| Compound | Symmetry | System | Method | Remark | Result |
|---|---|---|---|---|---|
| Br⁺ fragment ion production via e⁻ + BiBr2 → BiBr + Br⁺ + 2e⁻ in the gas phase | - | - | r2SCAN-D4//ωB97X-D3(BJ) | not checked against measurements | reaction threshold energy from thermochemistry at 0 K 14.17 eV |
| the gas-phase dissociative electron attachment e⁻ + c-C4H3F5 → C4H3F4⁻ (SMILES F[C]1CC(F)C1(F)F) + F | - | parent molecule: 1,1,2,2,3-pentafluorocyclobutane | ωB97M-V//ωB97X-D3(BJ) | not checked against measurements | reaction threshold energy from thermochemistry at 0 K 3.58 eV |
| polar orthorhombic (Pca21) HfO2 with Lu on 18.8% of the cation sites and compensating vacancies on 4.69% of the O sites | - | stress-free, one quasi-random Hf26Lu6O61 cell, single domain, axis 1 the long one and 3 along the polarization as counted from fluorite | r²SCAN | not checked against measurements; the polar phase is strongly distorted; a more distorted form of the stress-free polar phase is lower | piezoelectric stress coefficient e33 0.15 C m⁻²; piezoelectric stress coefficient e31 0.58 C m⁻²; piezoelectric stress coefficient e32 -0.18 C m⁻²; piezoelectric stress coefficient e15 0.29 C m⁻²; piezoelectric stress coefficient e24 0.79 C m⁻² |
| gadolinium- and silicon-doped Pca2_1 HfO2 with the two dopants on 12.5% and 6.25% of the cation sites respectively and 3.12% of the O sites vacant for charge compensation | - | no applied stress, one SQS realization with cell contents Hf26Gd4Si2O62 | r2SCAN+rVV10 | the polar phase is strongly distorted | effective coordination number of O 2.9; average bond distance of O to its bonded neighbors 2.065 Å |
| LaPd2In | No. 194 | relaxed using the r2SCAN functional | HSE | - | ρ₀λ product along a (constant mean free path approximation) 11.6 ×10⁻¹⁶ Ω m²; c-axis ρ₀λ figure of merit in the constant-mean-free-path approximation 22.6 ×10⁻¹⁶ Ω m²; ρλ product (constant mean free path, from the direction-averaged conductivity) 13.9 ×10⁻¹⁶ Ω m² |
| substrate-free Hf0.5Zr0.5O2 film with a thickness of 6 cation layers, cut parallel to the (100) plane of the polar Pca21 crystal | - | P ∥ c, alternating Hf/Zr planes, ε_biaxial = -3%, clean | r2SCAN+rVV10 | this method missed its lab check | bulk-referenced out-of-plane strain between cation planes 1 and 2 (labeled from the face with positive bound polarization charge) 1.6 %; bulk-referenced out-of-plane strain between cation planes 2 and 3 (labeled from the face with positive bound polarization charge) 0.8 %; bulk-referenced out-of-plane strain between cation planes 3 and 4 (labeled from the face with positive bound polarization charge) 0.5 %; bulk-referenced out-of-plane strain between cation planes 4 and 5 (labeled from the face with positive bound polarization charge) 0.9 %; bulk-referenced out-of-plane strain between cation planes 5 and 6 (labeled from the face with positive bound polarization charge) 2.1 % |
| Ni substituting for Ru at the Σ3 (111)[1-10] symmetric tilt grain boundary in CsCl-type RuAl | - | 3.24 solute atoms per nm² | r²SCAN | the solute's site lies off the boundary plane | nearest-neighbor Ni-Ru distance (shortest) 2.34 Å; nearest-neighbor Ni-Al distance (shortest) 2.46 Å; Q_Bader of solute Ni -1.26 e; expansion normal to the boundary relative to the clean boundary -0.07 Å |
| surface-hydroxylated m-ZrO2(-111) (4.5 OH_br/nm²) | - | surface O atom (bonded to Zr, and to Zr of the adsorbate; accepting an H bond from O; 0.4 Å above the adsorbate-free surface's top heavy atom) beside the adsorbed product of the step O-Zr(NMe2)3* + H2O → O-Zr(NMe2)2(OH)* + HNMe2 (earlier: Zr(NMe2)4 binds at O-H and loses NMe2 as HNMe2), adsorbed at an areal density of 0.75/nm² | r2SCAN+rVV10 | the product may have lower forms | internuclear distance of the oxygen-zirconium bond 2.10 Å; O–Zr bond length to the adsorbate 1.90 Å; H···A hydrogen-bond length (accepted from O) 2.08 Å |
| SiO2 (amorphous, dried, strained and exposed Si, free OH: 1.4/nm²) | - | surface O atom (bonded to Cl of the adsorbate; 1.3 Å above the adsorbate-free surface's top heavy atom) beside reacted ClF3 (split into ClFO (with O from the slab, with no bond to the surface) and 2 × F (on Si)), adsorbed at an areal density of 0.69/nm² | r2SCAN on r2SCAN+rVV10 geometries | one small patch, and a learned potential made the glass; the surface is metastable, as it has a lower form; other products may be lower; less sure, as electrons probably drifted into a level that the hole pulls down | Bader charge on O in the core-hole state, including the charge of the hole -0.44 e |
| H interstitial in amorphous In-Ga-Zn-O (In:Ga:Zn = 1:3:6) | - | avg. over sites | r²SCAN | a learned potential made the glass; not checked against measurements; the RPA puts such levels lower in energy; some of its traps are shallow in r2SCAN, and may ionise in a larger cell | (+/−) CTL below the CBM -0.64 eV; energy of the conduction band minimum relative to the (+1/-1) transition level, after any downhill hop at each charge -0.65 eV |
| amorphous Ga2O3 | - | Ga atom (bonded to 5 O at 1.82 to 2.10 Å), melt-quench model no. 2, without defects | r²SCAN | such values missed their lab check; a learned potential made the glass | ⁷¹Ga quadrupole coupling constant (C_Q) 14.8 MHz; η (EFG) 0.55 |
| gas-phase reaction Al(NEtMe)3 + H2O → Al(NEtMe)2(OH) + HNEtMe | - | - | transition-state theory on PBE0-D3(BJ) | not checked against measurements; the saddle lies below the separated products; the reactants first form a complex; the barrier from the reactants' complex may be much higher; at the collision or kT/h limit | log10 of the pseudo-first-order rate coefficient (s⁻¹) at 200 °C under 100 Pa of the co-reactant 7.0 |
| self-trapped holes (a peroxide at charge +2) in amorphous In-Ga-Zn oxide (In:Ga:Zn = 3:1:1) | - | on atoms within a few Å of an O site at the top of the valence band, originally bonded to Zn at 1.98 Å, Ga at 2.01 Å, In at 2.14 Å, In at 2.27 Å | HISS | a learned potential made the glass; not checked against measurements, and a related check on crystals missed; a single hole may be bound too weakly; one site in one model | effective U parameter (correlation energy) -1.10 eV |
| gas-phase oxidative addition of Si2H6 to Mo(CO)5 to form Mo(SiH3)2(CO)5 | - | - | ωB97X-D3(BJ) | - | Hirshfeld charge of Mo in the first reactant 0.27 e; length of the Si-Si bond of the second reactant that undergoes reaction 2.33 Å; Mayer bond order for the Si-Si bond of the second reactant that undergoes reaction 0.95; net atomic charge of the reacting Si in reactant 2 by Hirshfeld partitioning 0.2 e |
| Si36N22C28H54 model of a-SiCN:H at 39 at% H | - | reaction Si-H + HBr → Si-Br + H2 of one molecule with one Si-H bond, cleavage of one typical 1.49 Å bond between the attacked Si (bonded to 2 H, 2 C) and H (bonded to 1 Si) | PBE0-D3(BJ) on r2SCAN+rVV10 geometries | barely checked against measurements; the glass is a bond-switching model; probably about 0.2 eV too low, to judge by coupled cluster on molecules | TS energy (relative to the isolated molecule and bare glass) 0.95 eV; activation energy Ea from the lowest-energy pre-reaction state at the bond 1.39 eV |
| InGaZnO4 in a low-density amorphous state at 5.24 g/cm³ | - | O atom (bonded to 1 In and 2 Ga; 3.53 Å from the defect) at an O vacancy holding one H (charge -1; as H on metal; the missing O was bonded to 2 In and 1 Ga; nearest metals In at 1.6 Å, In at 2.0 Å, In at 2.9 Å, In at 3.5 Å and Ga at 3.5 Å) | r²SCAN | not checked against measurements; a learned potential made the glass; metals trap two of the electrons, and in HSE06 such forms are almost never as stable as charge +1; without the cell's charged background, about 0.2 eV higher per unit of positive charge; with the core hole its sign may differ | initial-state O 1s core-level shift (CLS) from the mean O binding energy in the defect-free film -0.14 eV; initial-state O 1s core-level binding energy shift relative to the same atom in the defect-free structure -0.54 eV |